First-principles data

| formula | case | functional | remark | result |
|---|---|---|---|---|
| bare NiAl(110) | surface Ni atom (bonded to 6 Al and 4 Ni, and to O of the adsorbate; 0.2 Å below the adsorbate-free surface's top heavy atom) beside reacted N2O (split into N2 (on Ni) and O (on Al and Ni)), coverage 1.08 per nm² | PBEsol ΔSCF on r2SCAN+rVV10 geometries | its lab check passed, but had no case like this; other products may be lower | Ni 2p3/2 core-level binding energy (CLBE, Fermi-level reference, aligned to one measured peak) 852.46 eV; Ni 2p3/2 CLS relative to the substrate component -0.41 eV |
| NiSi(010) (clean surface, Pnma indexing, b = shortest axis) | surface Ni atom (bonded to 4 Si, and to C and Ni of the adsorbate; 0.3 Å above the adsorbate-free surface's top heavy atom) beside reacted Ni(CO)4 (split into C3NiO3 (on Ni and Si) and CO (on Ni)), at a coverage of 0.89/nm² | r2SCAN ΔSCF on r2SCAN+rVV10 geometries | its lab check passed, but had no case like this; the thin slab distorts; the surface is metastable, as it has a lower form; its calibration, in a metal, may not carry over; other products may be lower | Ni 2p3/2 core-level binding energy (CLBE, Fermi-level reference, aligned to one measured peak) 853.53 eV |